Computed values

gas-phase dissociative electron attachment e⁻ + iPr-fmd → (CH3)2CHNCH + NiPr⁻, parent molecule: the neutral radical of the N,N'-diisopropylformamidinato ligand by CCSD(T)//ωB97X-D3(BJ) (remark: not checked against measurements) => Eth (thermochemical, 0 K) 3.32 eV
reaction Ti(CH3CH(CH2)CH3)CpCl2* → Ti(CH3C(CH2)CH3)CpCl2* + H* on Al-terminated γ-TiAl(110) by RPBE//rev-vdW-DF2 (remark: this method puts whole depositions too far uphill) => ΔE_rxn (species adsorbed separately) -0.10 eV
unsupported 5-cation-layer HfO2 (101) slab cleaved from the tetragonal P42/nmc phase, planes indexed in a 3.6 × 3.6 × 5.2 Å lattice, strained by +1.5% along both in-plane axes, bare surfaces by r2SCAN+rVV10 (remark: not checked against measurements; it may have no barrier to the lower form; only metastable; the k-mesh can miss a band edge) => electron affinity measured from the bulk EC to the mean of the two surface vacuum levels 2.54 eV
the gas-phase abstraction TaI5 + CH3 → TaI4 + CH3I by PBE0-D3(BJ)//ωB97X-D3(BJ) (remark: the same calculation in ωB97M-V missed its lab check on activation energies; strong spin-orbit coupling is left out) => doublet TS enthalpy relative to isolated reactants (T = 298 K) -3.9 kJ/mol
a-Ga-Zn-O (cation ratio Ga:Zn = 1:2), O atom (of a hydroxyl; neighbours Zn at 1.93 Å (which has 4 O), Zn at 2.00 Å (4 O); H at 0.973 Å; 0.97 Å from the defect) at interstitial H (charge -1; as a hydroxyl; nearest metals Zn at 2.5 Å, Zn at 2.7 Å, Zn at 2.8 Å, Ga at 2.9 Å and Ga at 3.0 Å) by HSE06 ΔSCF on r2SCAN geometries (remark: a learned potential made the glass; it may ionize in a larger cell; metals trap two of the electrons, and in HSE06 such forms are almost never as stable as charge +1; without the cell's charged background, about 0.2 eV higher per unit of positive charge) => O 1s XPS binding energy shift vs. the mean over O atoms in the defect-free film 0.45 eV
L10 ZnPd [P4/mmm, tetragonal] by RPBE + Boltzmann transport with electron-phonon scattering (remark: the same calculation in r2SCAN missed its lab check) => electron-phonon resistivity at 295 K along [100] 5.50 micro-ohm cm, electron-phonon resistivity at 295 K along [001] 2.79 micro-ohm cm, resistivity due to phonon scattering at T = 295 K (1/σ_avg, with σ averaged over directions) 4.16 micro-ohm cm, electron mean free path λ at 295 K, from the ρλ product and the phonon-limited resistivity 27.7 nm
InGaZnO4 in the amorphous state, O atom (bonded to 4 Zn; 3.02 Å from the defect) at an O vacancy (charge 0; the missing O was bonded to 3 In and 1 Zn; nearest metals In at 1.5 Å, In at 2.0 Å, In at 2.4 Å, Zn at 2.5 Å and Zn at 3.1 Å) by HSE06 on r2SCAN geometries (remark: such values missed their lab check; a learned potential made the glass) => nuclear quadrupole coupling constant C_Q of ¹⁷O 3.46 MHz
cyclic adsorbate cyclo[CCCH2CH2CCCH2CH] on an Ir(211) slab by rev-vdW-DF2 => net atoms-in-molecules (AIM) charge of the adsorbate -0.65 e, work-function difference between the surface with and without the adsorbate, one adsorbate per 1.09 nm² -0.79 eV, highest harmonic vibrational frequency of the adsorbate 2991 1/cm
beta-Si3N4, complex of a missing nitrogen atom and titanium at the silicon position, charge -2, spin 1/2, on the N site with 3 Si at a mean 1.74 Å, about Cs symmetry, nucleus: Ti with 3 N at 2.00 to 2.02 Å, part of the defect and with the most spin by PBEsol on HSE06 geometries (remark: transition-metal guests' couplings missed their lab check; the orbital term is left out, and may be large) => axial component of the ⁴⁷Ti hyperfine tensor, (A∥ − a_iso)/2 -9.94 MHz
gaseous 1-dimethylamino-2-propanol (Hdmap), O atom (bonded to H and C), isolated molecular species by r2SCAN+rVV10 => d(O–H) 0.97 Å, d(O–C) 1.42 Å
3C-SiC (F-43m) at a substitutional Bi doping level of 4.5×10²⁰/cm³ (0.926% of C sites), neutral dopants in a periodic supercell, undoped r2SCAN lattice parameters, without SOC by LAK on r2SCAN geometries (remark: not checked against measurements) => Ω_cell × rms electron–dopant matrix element Mkk′ for k and k′ 1.44 Å⁻¹ apart at 0.00 eV from the band edge 240 eV Å³
Ru(0001), with a quarter layer of O in hcp hollows (2×2), after adsorbing 4.0 F per nm², 1.01 nm² cell by RPBE//r2SCAN+rVV10 (remark: r2SCAN+rVV10 missed its lab check on level shifts) => vacuum level relative to the Fermi level 6.41 eV, change in work function from the unmodified surface 1.41 eV
gaseous Y(C5Me5)3 by PBE0-D3(BJ) => dipole moment 0.04 D, highest occupied molecular orbital eigenvalue, ε_HOMO -4.67 eV, calculated HOMO–LUMO gap 3.67 eV, zero-point correction 1754.3 kJ/mol, molar entropy under standard conditions of pressure, 298 K 922 J/(mol K), harmonic frequency of the strongest IR band 3036 1/cm
PH3 on fluorinated cubic bixbyite Y2O3(111) with F_br at 3.1 nm⁻², undissociated, 0.52 molecules/nm² by r2SCAN+rVV10 (remark: not checked against measurements) => E_slab+ads − E_slab − E_ads,free -0.58 eV
bare GaN(11-20) surface, reaction SiH4(g) → SiH3* + H* (dissociative adsorption; SiH3 goes to the N atom and H to the Ga atom) at two bonded surface atoms (bare Ga and bare N), cell cross-section 1.14 nm² parallel to the surface by transition-state theory on r2SCAN+rVV10 (remark: this method missed its lab check on barriers) => log10 of the reaction rate per free site in s⁻¹ from the gas at 1 Torr and 700 °C 3.1, log10 of the reaction rate per free site in s⁻¹ from the gas at 1 Torr and 900 °C 3.0, log10 of the reaction rate per free site in s⁻¹ from the gas at 1 Torr and 1100 °C 3.0, log10[k(700 °C)/s⁻¹], starting from the adsorbed state 10.6, log10[k(900 °C)/s⁻¹], starting from the adsorbed state 11.0, log10[k(1100 °C)/s⁻¹], starting from the adsorbed state 11.3
H-covered Cu(110) at a coverage of 22.3 H atoms/nm², starting from the clean surface, reaction 1/2 H2(g) → H(surface), simulation cell with a 0.72 nm² cross-section parallel to the surface by RPBE//r2SCAN+rVV10 (remark: r2SCAN+rVV10 missed its lab check) => cumulative average reaction energy up to this coverage, starting from zero 0.15 eV, average reaction energy from 16.7 per nm² to this coverage 0.44 eV
the Al vacancy on Al-terminated CsCl-type RuAl(111), ideal cut, lowest-energy termination by RPBE (remark: the same calculation in r2SCAN missed its lab check on pure metals' adatoms; this ideal face wouldn't be stable in equilibrium; uses lower magnetic states in which it wasn't relaxed) => hopping barrier 1.10 eV, activation energy for diffusion (formation + migration), stoichiometric crystal at 300 °C 1.41 eV
reaction AlH2(EtCp)* → AlH(EtCp)* + H* on Al/Co-terminated CoAl(110) by optB88-vdW//rev-vdW-DF2 (remark: the same calculation in rev-vdW-DF2 missed its lab check) => intrinsic activation energy of the surface step, from the adsorbed reactant 0.06 eV, transition-state energy referenced to the vapor-phase reactant -3.57 eV
gas-phase reaction Al(CH3CH(CH2)CH3)2(CH3O) → Al(CH3O) + CH3CH(CH3)CH2CH2CH(CH3)CH3 by ωB97M(2)//PBE0-D3(BJ) (remark: not checked against measurements) => ΔH_rxn at 298 K 71.6 kJ/mol
V_O + H near the interface of a-SiO2 on a-InGaZnO4, 5.6 Å into the a-SiO2 from interface 1 by HSE06 (remark: one site in one model; not checked against measurements) => dissociation energy for release of a free H atom, defect charge q = +1 in both initial and final states 4.27 eV, Eb(H) at EF = EC of a-InGaZnO4 (vs. free H atom, Eb > 0 means bound) 3.44 eV
surface reaction cyclo[CH(SiI3)CHCHCHCH](ads) → cyclo[CH(SiI2)CHCHCHCH](ads) + I(ads) on tetragonal MoSi2(112) (Si termination) by harmonic transition-state theory on RPBE//rev-vdW-DF2 (remark: the barrier may be too low, as DFT didn't follow the whole path) => log10(kf/s⁻¹) at 200 °C 7.4, log10(kf/s⁻¹) at 300 °C 8.4, log10(kf/s⁻¹) at 400 °C 9.1, log10 of the reactive sticking probability at 300 °C -7.2
surface reaction Al(N(CH3)2)3Cl(ads) → Al(N(CH3)2)3(ads) + Cl(ads) on NiAl(110) with mixed Al/Ni termination by harmonic transition-state theory on optB88-vdW//rev-vdW-DF2 (remark: the same calculation in rev-vdW-DF2 missed its lab check on barriers) => log10(kf/s⁻¹) at 200 °C 7.1, log10(kf/s⁻¹) at 300 °C 8.4, log10(kf/s⁻¹) at 400 °C 9.2, log10 of the backward rate constant in site⁻¹ s⁻¹ at 300 °C and unit coverages 5.8
the gas-phase dissociative electron attachment e⁻ + Sb(vinyl)Cl2 → SbCl2⁻ + C2H3 by CCSD(T)//ωB97X-D3(BJ) (remark: not checked against measurements; a ground state's spin is unsure) => Eth (thermochemical, 0 K) 0.94 eV
TiSi2(001) (Strukturbericht C54, clean surface), C atom (bonded to 3 H and Si; one of 3 alike) of intact adsorbed SiMe3(NMe2), adsorbed at an areal density of 0.64/nm² by RPBE ΔSCF on r2SCAN+rVV10 geometries (remark: its lab check passed, but had no case like this; the thin slab distorts; the surface is metastable, as it has a lower form; a bond of the surface opens; the hole is probably overscreened in this small cell; a charge-transfer final state, so the main line may lie higher) => C 1s core-electron binding energy (CEBE) from EF on a scale anchored to one measured line 285.45 eV
the aqueous cleavage of the Zr-O bond of Zr(OH)3-OZr(OH)3 (a cluster model of ZrO2) by HF, 3 further explicit waters, etchant at 1 mol/L, a path on which the metal first binds the new group by PBE0-D3(BJ)/SMD//B3LYP-D4 (remark: this method missed its lab check; the change with temperature is unreliable; the metal has fewer neighbors than in many solids, so may react far more easily than its film; the metal may hold too few waters; ωB97M-V's barriers on metals are below measured ones; forms with a further bridge, which can be much lower, were left out) => log10 k (Eyring, per bond, k in s⁻¹, 80 °C, 1 M etchant) 6.0
sapphire (Al2O3), interstitial tantalum by r2SCAN (remark: the spin is unsure; a lower state may be missing) => on-site magnetic moment of Ta in the 0 charge state, integrated over the PAW sphere 0.63 μB, on-site magnetic moment of Ta in the -2 charge state, integrated over the PAW sphere 0.60 μB
α-cristobalite SiO2(101) surface with 4.9 single silanol groups per nm², C atom (in a molecule with no bond to the surface; bonded to 2 H and 2 C) of intact adsorbed EtCOOH, adsorbed at an areal density of 0.61/nm² by PBEsol ΔSCF on r2SCAN+rVV10 geometries (remark: its lab check passed, but had no case like this) => C 1s core ionization energy (relative to the vacuum level of the surface with no adsorbate, calibrated using one experimental peak) 291.10 eV
short-circuited TiC(111)/wz-AlN(0001)/TiC(111) heterostructure with each electrode terminated by its C plane, thickness 8 cation planes, B1-TiC strained in plane to the ferroelectric, atomically sharp interfaces, monodomain by r2SCAN+rVV10 (remark: not checked against measurements) => P⊥ (E = 0, mid-film structure, vs. layered hexagonal) 141.6 μC/cm², electric displacement at the centre of the film 148.0 μC/cm², out-of-plane lattice strain in the center of the film relative to bulk under the same in-plane strain 0.5 %, mean bulk cation–anion polar displacement along the out-of-plane direction 0.59 Å
gaseous Si(OMe)2, name: dimethoxosilicon by CCSD(T)//ωB97X-D3(BJ) (remark: not checked against measurements) => first vertical ionization energy 9.25 eV, adiabatic ionization energy 8.60 eV
AuAl2 [Fm-3m], Au on Al's site paired with one Al vacancy by RPBE (remark: the same calculation in r2SCAN missed its lab check on diffusion in compounds) => effective defect formation energy in the stoichiometric compound at 300 °C 2.32 eV
Al-doped rutile TiO2 with 2 Al replacing Ti and 1 O vacancy per 8 formula units, lowest arrangement found, (101) film strained 50% of the way to the lattice of MoO2, space group P1, the ideal rutile cell's axes, single domain at 0 K and fixed strain by PBEsol (remark: the same calculation in r2SCAN+rVV10 missed its lab check; the cell is polar, so this may be a frozen ferroelectric's response; r2SCAN+rVV10 missed a lab check of how strain shifts anatase's soft mode; undoped rutile TiO2 comes out much too soft) => out-of-plane induced polarization at 1 MV/cm (softer sense) 6.36 μC/cm², dielectric energy storage density under 1 MV/cm perpendicular to the film for the softer field sign 3.17 J/cm³
gaseous WF2Cl, name: chlorodifluorotungsten by ωB97M-V//ωB97X-D3(BJ) (remark: the doublet is spin-contaminated, so the true gap may differ much) => ΔEel(quartet → doublet) 0.16 eV